{"formula": "AuAg4Sn", "sg": "Pm, no. 6", "xc": "DFT-PBEsol", "a-axis lattice constant [Å]": 3.029, "lattice parameter b [Å]": 4.715, "unit cell dimension c [Å]": 7.624, "density ρ [g/cm^3]": 11.62, "mean distance to the closest neighbouring atom [Å]": 2.868, "mean Sn–neighbor distance (12 nearest neighbors) [Å]": 2.953}
{"formula": "HfTa2C2", "sg": "Immm", "xc": "DFT-r2SCAN", "a-axis lattice constant [Å]": 3.214, "lattice parameter b [Å]": 4.337, "unit cell dimension c [Å]": 9.819, "density ρ [g/cm^3]": 13.70, "mean distance to the closest neighbouring atom [Å]": 2.199}
{"formula": "Zn6Te5S", "sg": "Cm, no. 8", "case": "under biaxial strain of +2% in the (001) plane", "xc": "r2SCAN+D3(BJ)", "a-axis lattice constant [Å]": 7.431, "lattice parameter b [Å]": 12.87, "unit cell dimension c [Å]": 7.329, "density ρ [g/cm^3]": 5.349, "mean distance to the closest neighbouring atom [Å]": 2.544, "minimum distance from Te to its nearest neighbors [Å]": 2.628}
{"formula": "Ag3SbTe4", "sg": "C2/m", "xc": "DFT-r2SCAN", "a-axis lattice constant [Å]": 11.76, "lattice parameter b [Å]": 8.447, "unit cell dimension c [Å]": 4.336, "density ρ [g/cm^3]": 7.372, "mean distance to the closest neighbouring atom [Å]": 2.863, "interaxial angle β in the conventional cell [degrees]": 90.90}